Calculations on a vacancy–Ga defect pair (V_O–Ga_Ti) in rutile (titanium(IV) oxide) (charge +2, spin 1/2, about C1 symmetry, nucleus: Ti with 6 O at 1.80 to 2.18 Å, 2.18 Å from the atom with the most spin) with r2SCAN on HSE06 geometries (remark: in a test radical the isotropic part was over 25% off the all-electron value) yield a ⁴⁷Ti isotropic hyperfine coupling constant of 3.52 MHz and a ⁴⁷Ti anisotropic hyperfine coupling b (A∥ = a + 2b) of 0.22 MHz.

Calculations on Si on Hf's site next to Ti on Hf's site in monoclinic HfO2 [P21/c] (charge -1, spin 1/2, about C1 symmetry, nucleus: Ti with 7 O at 2.01 to 2.33 Å and 1 Si at 2.83 Å, part of the defect and with the most spin) with DFT-HSE06 (remark: transition-metal guests' couplings missed their lab check; much of the isotropic part may be the PAW potential's error; the orbital term is left out, and may be large) yield a ⁴⁷Ti isotropic hyperfine coupling constant of 45.2 MHz.